Simulation summary

(0 1 0)-oriented ordered CaS0.8Se0.2 surface in C2/m, No. 12, 4.0 Å thick / PBEsol+D3 / electron affinity 1.51 eV
VLiO2 in I4_1/amd, No. 141 / r²SCAN / density of states N(E) averaged over approximately EF ± 0.4 eV 0.419 states/eV per atom / largest local spin magnetic moment μ_spin 1.546 Bohr magnetons
CrNi2 in I4/mmm, (001) surface, 5.3 Å film / BLYP (remark: doubtful: it includes the strain energy of another functional's geometry) / surface energy γ 1.56 J m⁻²
CdZn4Se3Te2 in Imm2, (010) surface, 4.2 Å film / GGA-PBEsol / average nearest-neighbor distance ⟨dNN⟩ 2.443 Å / geometric slab thickness excluding atomic radii 3.249 Å / shortest nearest-neighbor distance 2.360 Å
ordered Cr3Sn0.25Si0.75 in Fm-3, No. 202 / GGA-PBEsol / enthalpy of formation -0.23 eV atom⁻¹
(1 1 0)-oriented Al3Rh2Ir surface in P4/mmm, No. 123, 8.4 Å thick / HSE / calculated energy band gap 0.00 eV
HfBaSe3 in Cmcm, No. 63 / r²SCAN+SOC / calculated energy band gap 0.65 eV
(1 0 0)-oriented ordered In0.4Al0.6N surface in C2, No. 5, 3.6 Å thick / HISS / valence band maximum below the vacuum level 5.26 eV
ordered Mg0.5Hg0.5S in R-3m, No. 166, antimony on the sulfur site (Sb_S), substitution level 1/14 / HSE / calculated max. energy gap near EF 0.786 eV / calculated gap between the highest occupied and lowest unoccupied levels 0.536 eV / net spin magnetization integrated over the cell 1 Bohr magnetons / largest local spin magnetic moment μ_spin 0.476 Bohr magnetons
SrCaPb2Te4 in P2/m, Al substituting for Pb (site 1 of 2), 1 in 8 / vdW-DF (remark: doubtful: the moment doesn't fit the electron count, so bands are partly filled on this k-mesh) / net spin magnetization integrated over the cell 0.734 Bohr magnetons / largest local spin magnetic moment μ_spin 0.265 Bohr magnetons
TlCdF2Br in P4mm, sheet, 1 layer / r²SCAN+rVV10 / enthalpy of formation -1.65 eV atom⁻¹
(0 1 0)-oriented VTiO4 surface in P2_1/m, No. 11, 11.0 Å thick / r²SCAN / valence band maximum below the vacuum level 5.29 eV
Co3AsO8 in R-3m, No. 166, bismuth on the arsenic site (Bi_As), substitution level 1/4 / GGA-PBEsol / density of states N(E) averaged over approximately EF ± 0.4 eV 0.694 states/eV per atom / spin polarisation of the electronic states near the Fermi level -61.62 % / net spin magnetization integrated over the cell 8 Bohr magnetons / largest local spin magnetic moment μ_spin 0.522 Bohr magnetons
(0 1 0)-oriented BaTeI surface in Immm, No. 71, 16.2 Å thick / r²SCAN / surface energy γ 0.13 J m⁻²
dicesium plutonyl tetrachloride (Cs2PuO2Cl4) in C2/m, No. 12, (0 0 1) facet, 17.7 Å thick / vdW-DF2 / magnetic moment 0.22 μB per atom
Y4Sb2PBi in P4/mmm / PET-OMat-S (machine-learned potential) / Voigt–Reuss–Hill shear modulus 34.56 GPa / E_VRH 87.01 GPa / largest normal-mode wavenumber at the simulation cell's Brillouin-zone center 177.1 cm^-1 / enthalpy of mixing ΔH_mix from the Pm-3m end members Y4Sb3Bi and Y4P3Bi 45.48 meV/atom / Poisson's ratio (Voigt–Reuss–Hill average) 0.259 / aggregate compressional wave velocity VP 4.182 km/s
Mo8Cr in I4/mmm, (100) surface, 9.3 Å film / r²SCAN / surface energy γ 3.31 J m⁻²
B4AlSb3As2 in Imm2, No. 44 / GGA-PBEsol / volume 17.7 Å^3/atom
(0 1 0)-oriented Sn2Pd5 surface in Ibam, No. 72, 12.5 Å thick / HSE (remark: doubtful: it includes the strain energy of another functional's geometry) / surface energy γ 1.41 J m⁻²
Al8AgY2 in Cmmm, No. 65, zinc on the aluminum site (Zn_Al) (site 2 of 3), substitution level 1/24 / GGA-PBEsol / substitutional energy 0.00 eV
Al4GaPAs4 in Cm, No. 8 / PET-OMAD-S (machine-learned potential) / compression modulus 69 GPa
Ru2CoNi in P-6m2, (11-20) surface, 7.8 Å film / OFR2 / electron work function 4.47 eV
(1 1 0)-oriented ZrLu2O5 surface in Cmcm, No. 63, 7.6 Å thick / rev-vdW-DF2 (remark: doubtful: it includes the strain energy of another functional's geometry) / surface energy γ 0.99 J m⁻²
Pt8Zr4S12AsSe11 in P3m1, No. 156 / mBEEF / density of states N(E) averaged over approximately EF ± 0.4 eV 0.120 states/eV per atom
Al2GaN2As in P1, No. 1, neutral aluminum-site vacancy (V_Al) (next to 1 N), 24-atom supercell, referenced to the pure elements / HSE (remark: doubtful: it includes the strain energy of another functional's geometry) / defect formation enthalpy ΔHf 2.43 eV
tantalum digermanide (TaGe2) in P3_212, No. 153, cobalt on the germanium site (Co_Ge), substitution level 1/18 / r²SCAN / substitutional energy 0.50 eV
Zn3CdS3Te in R3m, No. 160, neutral tellurium antisite on the zinc site (Te_Zn), 32-atom supercell, referenced to the pure elements / r²SCAN+SOC (remark: doubtful: it includes the strain energy of another functional's geometry) / defect formation enthalpy ΔHf 3.43 eV
InK6Te4Cl in P6_3mc, No. 186, bismuth on the tellurium site (Bi_Te) (4-fold site), substitution level 1/16 / WC / net spin magnetization integrated over the cell 1 Bohr magnetons / largest local spin magnetic moment μ_spin 0.654 Bohr magnetons
hexagonal mercury oxide / DD-r²SCANH / calculated max. energy gap near EF 2.780 eV / calculated gap between the highest occupied and lowest unoccupied levels 2.780 eV [experiment: HgO (Pnma): band gap 2.15 eV (300 K)]
(1 0 0)-oriented FeZr3 surface in Cmcm, No. 63, 4.9 Å thick / EAM (force field) / surface energy γ 1.99 J m⁻²
(1 1 0)-oriented GaZn2Y3 surface in P4/mmm, No. 123, 5.0 Å thick / GGA-PBEsol / surface energy γ 1.21 J m⁻²
Sn3BaS4 in Pm, No. 6, indium on the tin site (In_Sn) (site 3 of 3), substitution level 1/12 / r²SCAN / substitutional energy 0.30 eV